Calculated properties

According to optB88-vdW, Ti$_2$SiGe (P$\bar{6}$m2) (-1.6% biaxial strain in the (0001) plane) has an average Fermi velocity of 3.075 10⁵ m/s and a mean in-plane stress σ$_∥$ (positive = tensile) of -1.813 GPa.